When Rb4LiCe3Se8 [R-3m] is calculated with r2SCAN+rVV10, the average QTAIM charge of Rb is 0.79 e, the average QTAIM charge of Li is 0.92 e, the average QTAIM charge of Ce is 1.87 e and the average QTAIM charge of Se is -1.21 e. When Mg6Pd2Ga [Immm] is calculated with DFT-r2SCAN, the average QTAIM charge of Mg is 1.41 e, the average QTAIM charge of Pd is -2.98 e and the average QTAIM charge of Ga is -2.49 e. When NiRuIn2 [P4/mmm] is calculated with DFT-r2SCAN, the average QTAIM charge of Ni is -0.31 e, the average QTAIM charge of Ru is -0.68 e and the average QTAIM charge of In is 0.50 e. When C6H5O3N [P21/m] is calculated with r2SCAN+rVV10, the average QTAIM charge of C is 0.45 e, the average QTAIM charge of H is 0.23 e, the average QTAIM charge of O is -1.04 e and the average QTAIM charge of N is -0.73 e. When Ca2Rh2Ga3 [C2/m] is calculated with DFT-r2SCAN, the average QTAIM charge of Ca is 1.36 e, the average QTAIM charge of Rh is -1.24 e and the average QTAIM charge of Ga is -0.08 e. When LiHfAl6 [P4/mmm] is calculated with DFT-r2SCAN, the average QTAIM charge of Li is 0.85 e, the average QTAIM charge of Hf is 0.71 e and the average QTAIM charge of Al is -0.26 e. When Gd2YNiPt2Sn3 [Amm2] is calculated with DFT-r2SCAN, the average QTAIM charge of Gd is 1.58 e, the average QTAIM charge of Y is 1.73 e, the average QTAIM charge of Ni is -0.74 e, the average QTAIM charge of Pt is -1.75 e and the average QTAIM charge of Sn is -0.22 e. When YPt3Si [P4mm] is calculated with DFT-r2SCAN, the average QTAIM charge of Y is 1.91 e, the average QTAIM charge of Pt is -1.19 e and the average QTAIM charge of Si is 1.65 e. When LaMgAuSi2 [I-4m2] is calculated with DFT-r2SCAN, the average QTAIM charge of La is 1.50 e, the average QTAIM charge of Mg is 1.58 e, the average QTAIM charge of Au is -1.28 e and the average QTAIM charge of Si is -0.90 e. We ran DFT-r2SCAN on NbCoRhPd [Pmmm] and found that its average QTAIM charge of Nb is 1.39 e, its average QTAIM charge of Co is -0.01 e, its average QTAIM charge of Rh is -0.70 e and its average QTAIM charge of Pd is -0.68 e. We ran DFT-r2SCAN on YSc5Au6 [Immm] and found that its average QTAIM charge of Y is 1.73 e, its average QTAIM charge of Sc is 1.65 e and its average QTAIM charge of Au is -1.67 e. When PtVTe4 [C2/m] is calculated with r2SCAN+rVV10, the average QTAIM charge of Pt is -0.42 e, the average QTAIM charge of V is 1.14 e and the average QTAIM charge of Te is -0.18 e. When ZrPtSb [Pnma] is calculated with DFT-r2SCAN, the average QTAIM charge of Zr is 1.59 e, the average QTAIM charge of Pt is -1.46 e and the average QTAIM charge of Sb is -0.13 e. When La4RuSe2S [P2/m] is calculated with r2SCAN+rVV10, the average QTAIM charge of La is 1.52 e, the average QTAIM charge of Ru is -1.85 e, the average QTAIM charge of Se is -1.38 e and the average QTAIM charge of S is -1.48 e. When PdCu6Au [P-6m2] is calculated with DFT-r2SCAN, the average QTAIM charge of Pd is -0.40 e, the average QTAIM charge of Cu is 0.16 e and the average QTAIM charge of Au is -0.55 e. We ran r2SCAN+rVV10 on C9H3FMn2O6 [C2/c] and found that its average QTAIM charge of Mn is 1.61 e, its average QTAIM charge of H is 0.10 e, its average QTAIM charge of C is 0.57 e, its average QTAIM charge of O is -1.29 e and its average QTAIM charge of F is -0.84 e.